Computed values

Task: estimate the GGA-PBE result for an isolated sheet of ordered Hf0.75Zr0.25Se1.75Te0.25.
Answer: VBM depth below vacuum 5.25 eV

Task: estimate the r2SCAN+rVV10 result for an isolated sheet of ordered GaSe0.25S0.75 (#8) (2 layers) (remark: doubtful).
Answer: VBM depth below vacuum 6.12 eV

Q: What does DFT-LDA give for the (11-20) surface of wurtzite InSb (P63mc) (4.5 Å film)?
A: The VBM depth below vacuum is 5.18 eV.
Experiment gives InSb (F-43m) an ionisation energy of 4.77 eV.

Task: estimate the PBE+D3(BJ) result for an isolated sheet of ClRe3Se4 (#2) (1 layer).
Answer: VBM depth below vacuum 6.30 eV